DFT results

hydroxylated ($\bar{1}$11) face of monoclinic-phase HfO$_{2}$ bearing 2.3 terminal and 2.3 bridging OH groups per square nanometer, W atom (in C10H24N3W; bonded to 3 N, and to 2 O of the surface) of the adsorbed product of the step O-H* + W(NtBu)2(NMe2)2 → O-W(NtBu)2(NMe2)* + HNMe2, coverage 0.76 per nm² by PBEsol ΔSCF on r2SCAN+rVV10 geometries (remark: not checked against measurements; the product may have lower forms; less sure for a transition metal in a compound) => core-level W 4f7/2 binding-energy shift (relative to W bonded to 4 N in gaseous W(NtBu)2(NMe2)2) 0.53 eV